{"formula": "ScN", "sg": "Fm-3m", "case": "in shear on (110) along [1-10], other stresses relaxed", "xc": "r2SCAN meta-GGA", "min. phonon freq. (3.5% shear strain, small-supercell q-points, excl. Γ acoustic modes, imaginary if < 0) [THz]": 4.20}
{"formula": "elementary step cyclo[C(CHCHO)CHCHCHCH]* + O* -> cyclo[C(CHCO)CHCHCHCH]* + OH* on the Rh(100) surface", "xc": "rev-vdW-DF2", "breaking C-H bond distance at the TS [Å]": 1.40, "length of the forming H-O bond in the transition state [Å]": 1.24, "modulus of the imaginary harmonic frequency of the transition structure on a rigid slab [cm⁻¹]": 1525, "net charge on the adsorbate at the saddle point (Bader partitioning) [e]": -1.13, "ZPVE correction to the forward barrier height [eV]": -0.13}
{"formula": "bare cubic TaN(100), distorted", "case": "C atom (bonded to 3 H and Al) of intact adsorbed AlMe2Cl, coverage 0.65 per nm²", "xc": "r²SCAN on r²SCAN+rVV10 geometries", "remark": "the thin slab distorts; the surface is metastable, as it has a lower form", "initial-state Bader charge of C (no core hole) [e]": -0.68}
{"formula": "CH₃ on CH₂CHCH₂-precovered Mo(321) (2.7 CH₂CHCH₂/nm²)", "case": "supercell area of 1.11 nm²", "xc": "rev-vdW-DF2", "remark": "this method missed its lab check on clean surfaces", "E_ads (negative if bound) [eV]": -2.50, "change in adsorbate binding energy from the clean surface (positive = weakened, negative = strengthened) [eV]": 0.32}
{"formula": "amorphous InGaZnO₄ surface carrying 6.9 × 10¹⁴ OH/cm²", "case": "band of the Ga-O stretch of OH bonded to Ga and Mo (one mode per cell) at the reacting site before the step O-MoO2Cl* + H2O → O-MoO2(OH)* + HCl (earlier: MoO2Cl2 binds at O-H and loses Cl as HCl), 1.2 nm² surface cell", "xc": "rev-vdW-DF2", "remark": "such values missed their lab check in r2SCAN+rVV10; one small patch, and a learned potential made the glass", "harmonic wavenumber [cm⁻¹]": 562}
{"formula": "SiH₃SiHSiH₃ on the CH₃O-modified TaSi₂(101̄2) slab (silicon termination, initial CH₃O surface density 7.9 per nm²)", "case": "supercell area of 1.53 nm²", "xc": "rev-vdW-DF2", "remark": "the surface itself rearranges; the layer rearranges into a lower form than its reference; the layer has a lower arrangement that the search missed; the search may have missed a lower arrangement of the layer; may include a further rebuilding of the surface", "minimum Si-Si bond length between adsorbate and surface [Å]": 2.33, "shortest adsorbate-to-substrate Si–Ta bond distance [Å]": 2.54, "shortest adsorbate-to-substrate H–Ta bond distance [Å]": 1.91, "longest Si–H bond in the adsorbed species [Å]": 1.71, "maximum Si-Si bond length within the adsorbate [Å]": 2.62}
{"formula": "freestanding 6-cation-layer (001) slab cleaved from bulk C2/m β-Ga₂O₃", "case": "NH for O, 2 per face per 37 Å² cell, 2×1 periodicity, orientation indexed to a = 12.2 Å, b = 3.0 Å, c = 5.8 Å", "xc": "r²SCAN+rVV10", "remark": "not checked against measurements; sensitive to the arrangement of H; the k-mesh can miss a band edge", "ionization energy averaged over both surfaces [eV]": 6.73, "theoretical bandgap energy (counting any surface states) [eV]": 2.7}
{"formula": "gas-phase ligand-exchange reaction Nb(N(CH₃)₂)5 + Si₂H₆ → NbH(N(CH₃)₂)4 + CH₃N(CH₃)SiH₂SiH₃", "xc": "ωB97X-D3(BJ)", "Nb-H distance (new bond, first product) [Å]": 1.74, "first-product Mayer bond order for the newly created Nb–H bond": 0.91, "Hirshfeld partial charge on the Nb atom of the first product [e]": 0.76, "new Si–N bond length in the second product [Å]": 1.72, "second-product Mayer bond order for the newly created Si–N bond": 1.12, "net charge on the second product's reaction-site silicon from Hirshfeld population analysis [e]": 0.26}
{"formula": "zirconium interstitial in amorphous W₄N", "case": "largest interstitial voids as initial sites, relaxed, arithmetic mean over sites", "xc": "r2SCAN meta-GGA", "remark": "not checked against measurements; a learned potential made the glass; the glass settled further at some sites", "solution energy with bulk zirconium as the reference state [eV]": 0.17}
{"formula": "cubic diamond (C)", "case": "Mg_C-Vac_C complex, charge -1, spin 3/2, about C2h symmetry, nucleus: C with 4 C at 1.49 to 1.55 Å, 1.49 Å from the atom with the most spin, mean of 4 alike", "xc": "r²SCAN on HSE06 geometries", "remark": "the ground state is unsure; in a test radical the isotropic part was over 25% off the all-electron value", "A_iso(¹³C) [MHz]": -5.38, "¹³C anisotropic hyperfine parameter b (A∥ = a + 2b) [MHz]": 0.41}
{"formula": "added fluorine atom in amorphous Ru₇₀Ta₃₀", "case": "in one cell, at the most stable site, with nearby atoms Ta 2.08, Ta 2.10, Ru 2.33, Ru 2.35 Å away, without zero-point energy", "xc": "RPBE on rescaled r²SCAN geometries", "remark": "not checked against measurements; a learned potential made the glass", "solution energy per atom at the most stable site relative to F₂ gas [eV]": -1.50}
{"formula": "amorphous Ga-Zn-O with Ga:Zn = 1:1", "case": "O atom (neighbours Ga at 1.85 Å (which has 4 O), Ga at 1.87 Å (4 O), Zn at 2.00 Å (3 O), Zn at 2.43 Å (4 O); 3.48 Å from the defect) at an O vacancy (charge 0; the missing O was bonded to 2 Ga and 1 Zn; nearest metals Ga at 1.4 Å, Zn at 1.8 Å, Ga at 2.1 Å, Ga at 3.3 Å and Zn at 3.3 Å), broadening of 1 eV, energy axis shifted so the ZnO peak matches experiment", "xc": "r²SCAN with half a core hole", "remark": "not checked against measurements; a learned potential made the glass", "cross-section at the top of the only O K-edge NEXAFS peak [Mb]": 1.30}
{"formula": "chlorinated (1̄11) facet of m-HfO₂ carrying 9.2 Cl per square nanometre", "case": "ligand transfer Cl* + Zn(CH3)2 → CH3* + ZnCl(CH3), which hands CH3 to a top Hf atom (originally bonded to 4 O and 3 Cl), 1.31 nm² supercell", "xc": "r²SCAN+rVV10", "remark": "a far lower form of the product probably exists; includes the strain of a crowded layer; the product has a lower form", "ΔZPE of reaction (separated reactants → separated products) [eV]": 0.05}
{"formula": "Si adatom defect in free-standing monolayer WSi₂N₄", "xc": "HSE06 hybrid DFT", "remark": "not checked against measurements", "formation energy when neutral (from diamond-structure Si) [eV]": 4.07}
{"formula": "O interstitial in the interfacial region of amorphous Al₂O₃ on the (2̄01) surface of β-Ga₂O₃", "case": "3.1 Å into the amorphous Al2O3 from interface 1, bonded to 2 Al + 1 O at charge +2, bonded to 3 Al at charge -2, Fermi level at the VBM of β-Ga2O3, against O2 molecules", "xc": "HSE06 hybrid DFT", "remark": "one site in one model; not checked against measurements", "ΔH_f (q = 0) [eV]": 1.38, "ΔH_f (q = -2) [eV]": 7.23}
{"formula": "zinc blende ZnS with Cd on 41.7% of the cation sites", "case": "stress-free, one quasi-random Zn28Cd20S48 cell", "xc": "r²SCAN+rVV10", "mean atomic charge of Zn from Bader analysis [e]": 0.97, "mean atomic charge of Cd from Bader analysis [e]": 0.93, "mean atomic charge of S from Bader analysis [e]": -0.95}